Simulation summary

1. PdLaSb2, (100) surface slab, around 9 angstroms thick, outermost antimony swapped out for arsenic: optPBE-vdW workfunction 3.8 eV